First-principles data

[PBEsol on r2SCAN geometries] RuAl in Pm-3m, dissolved Ag, rich limits set by the pure elements or spontaneous vacancies, ignoring other compounds (remark: the same calculation in r2SCAN missed its lab check; this route is in doubt): equilibrium activation energy for diffusion by the Ru vacancy mechanism, relative to its most stable site (Ru-rich limit) = 4.07 eV, equilibrium activation energy for diffusion by the Al vacancy mechanism, relative to its most stable site (Ru-rich limit) = 7.21 eV, equilibrium activation energy for diffusion by the Ru vacancy mechanism, relative to its most stable site (Al-rich limit) = 2.82 eV, equilibrium activation energy for diffusion by the Al vacancy mechanism, relative to its most stable site (Al-rich limit) = 10.96 eV